When a N3≡Ga• dangling bond near the Si$_{3}$N$_{4}$/GaN polar-face interfaces (0.6 Å into the GaN from interface 1, the Ga face, (0001), of GaN against Si3N4, total charge +1, reaction: Ga-H + H on an anion → bare Ga + H2) is calculated with HSE06 hybrid DFT (remark: one path at one site in one model; not checked against measurements), the energy of the initial state relative to the neutral dangling bond alone, H2 in the gas and a hole at the valence edge of GaN is -1.63 eV, the energy of the transition state relative to the neutral dangling bond alone, H2 in the gas and a hole at the valence edge of GaN is -1.27 eV and the energy of the final state relative to the neutral dangling bond alone, H2 in the gas and a hole at the valence edge of GaN is -2.23 eV.